Simulation summary

Calculations on Sn(100) on KBr(001) (rock salt structure) with r2SCAN+rVV10 (remark: this method failed a lab check: a work of adhesion's change between two substrates) yield an interface separation energy of 0.26 J m-2, a work of adhesion W$_{ad}$ (at most 2γ_metal) of 0.26 J m-2 and an equilibrium contact angle of 124 °.
Calculations on cubic LaMg(100) on a tetragonal MgF$_2$(110) substrate with r2SCAN+rVV10 (remark: this method failed a lab check: work of separation) yield a work of separation per unit area of 0.77 J m-2.
With r2SCAN+rVV10, we obtain for orthorhombic Y$_3$Ge$_4$(001) on a cubic MgPd(110) substrate a work of separation per unit area of 2.03 J m-2, a closest atomic contact across the interface of 2.53 Å and a ΔΦ (Y$_3$Ge$_4$ relative to MgPd) of -0.22 eV.
Calculations on tetragonal Ni$_3$P(110) on a cubic BaZrO$_3$(100) substrate with r2SCAN+rVV10 (remark: this method failed a lab check: work of separation) yield a work of separation per unit area of 1.58 J m-2.
With r2SCAN+rVV10, we obtain for the Bi(0001)/SnO$_2$(100) interface (remark: this method failed a lab check: a work of adhesion's change between two substrates) an interface separation energy of 0.52 J m-2, a work of adhesion W$_{ad}$ (at most 2γ_metal) of 0.52 J m-2 and an equilibrium contact angle of 48 °.
Calculations on Fm-3m Ir(100) on Pmc21 ScAlN2(110) [wurtzite (10-10)] with r2SCAN+rVV10 (remark: this method failed a lab check: work of separation) yield a work of separation per unit area of 3.21 J m-2.
Calculations on the Ru(0001)/Nb-terminated NbB$_2$(0001) interface with r2SCAN+rVV10 yield an interface separation energy of 6.02 J m-2, a work of adhesion W$_{ad}$ (at most 2γ_metal) of 6.02 J m-2, an equilibrium contact angle of 31 ° and a vertical distance across the interface of 2.24 Å.
Calculations on Al3Sc(111) on Pd2Si(11−21) (Fe2P structure) with r2SCAN+rVV10 (remark: this method failed its lab check) yield an interface separation energy of 2.86 J m-2, a work of adhesion W$_{ad}$ (at most 2γ_metal) of 2.86 J m-2 and an equilibrium contact angle of 25 °.
With r2SCAN+rVV10, we obtain for I-42m Cu2ZnSiTe4(001) on Fm-3m CaTe(100) a work of separation per unit area of 0.52 J m-2, a closest atomic contact across the interface of 2.53 Å and an interface dipole of 0.76 eV.
Calculations on P-4m2 InGaSb2(100) [zincblende (110)] on Fm-3m K2S(111) with r2SCAN+rVV10 yield a work of separation per unit area of 0.19 J m-2, a closest atomic contact across the interface of 3.46 Å and an interface dipole of 1.00 eV.
Calculations on the Ag(001)/Ru-terminated RuSi(111) interface with r2SCAN+rVV10 yield an interface separation energy of 2.45 J m-2, a work of adhesion W$_{ad}$ (at most 2γ_metal) of 2.45 J m-2, an equilibrium contact angle of 27 ° and a vertical distance across the interface of 1.91 Å.
Calculations on the Rh(111)/CeO$_2$(111) interface with r2SCAN+rVV10 (remark: this method failed a lab check: a work of adhesion's change between two substrates) yield an interface separation energy of 1.66 J m-2, a work of adhesion W$_{ad}$ (at most 2γ_metal) of 1.66 J m-2 and an equilibrium contact angle of 112 °.
Calculations on cubic MgAl$_2$O$_4$(110) on an antifluorite K$_2$Te(110) substrate with r2SCAN+rVV10 yield a work of separation per unit area of 0.77 J m-2, a closest atomic contact across the interface of 2.52 Å and an interface dipole of 1.43 eV.
With r2SCAN+rVV10, we obtain for cubic AlP(111)A on a hexagonal ZnS(0001)B [4H polytype] substrate a work of separation per unit area of 2.50 J m-2, a closest atomic contact across the interface of 2.26 Å and an interface dipole of -0.62 eV.
Calculations on tetragonal MnO$_2$(101) on a tetragonal SrAu$_2$O$_4$(110) substrate with r2SCAN+rVV10 yield a work of separation per unit area of 2.12 J m-2, a closest atomic contact across the interface of 1.85 Å and an interface dipole of 1.37 eV.
Calculations on the Nb(110)/N-terminated Ta$_2$N(0001) interface with r2SCAN+rVV10 yield an interface separation energy of 4.92 J m-2, a work of adhesion W$_{ad}$ (at most 2γ_metal) of 4.92 J m-2, an equilibrium contact angle of 11 ° and a vertical distance across the interface of 1.34 Å.
Calculations on cubic SrF$_2$(111) on a cubic YN(100) substrate with r2SCAN+rVV10 yield a work of separation per unit area of 0.76 J m-2, a closest atomic contact across the interface of 2.39 Å and an interface dipole of -0.49 eV.
Calculations on tetragonal TlSe(211) on an orthorhombic Sc$_2$Te$_3$(001) substrate with r2SCAN+rVV10 yield a work of separation per unit area of 0.51 J m-2, a closest atomic contact across the interface of 2.63 Å and an interface dipole of 0.06 eV.
With r2SCAN+rVV10, we obtain for Pa-3 SrN2O6(111) on C2/m MgV2O6(201) a work of separation per unit area of 0.69 J m-2, a closest atomic contact across the interface of 2.14 Å and an interface dipole of -0.31 eV.
Calculations on the Ta(110)/LaAlO$_3$(10−10) interface with r2SCAN+rVV10 (remark: the interface didn't stay intact; this method failed a lab check: a work of adhesion's change between two substrates) yield an interface separation energy of 1.92 J m-2, a work of adhesion W$_{ad}$ (at most 2γ_metal) of 1.92 J m-2 and an equilibrium contact angle of 109 °.
Calculations on the Os(0001)/Sr-terminated SrHfO$_3$(101) interface with r2SCAN+rVV10 (remark: this method failed a lab check: a work of adhesion's change between two substrates) yield an interface separation energy of 0.96 J m-2, a work of adhesion W$_{ad}$ (at most 2γ_metal) of 0.96 J m-2 and an equilibrium contact angle of 137 °.
Calculations on P63/mmc PtSn(10-11) on P4/nmm BaHCl(101) with r2SCAN+rVV10 (remark: this method failed a lab check: work of separation) yield a work of separation per unit area of 0.91 J m-2.
With r2SCAN+rVV10, we obtain for orthorhombic AuSn$_4$(010) on a cubic GeTe(100) substrate (remark: this method failed a lab check: work of separation) a work of separation per unit area of 0.55 J m-2.
Calculations on hexagonal Ho(10-10) on a cubic LaAlO$_3$(110) substrate with r2SCAN+rVV10 (remark: this method failed a lab check: work of separation) yield a work of separation per unit area of 2.54 J m-2.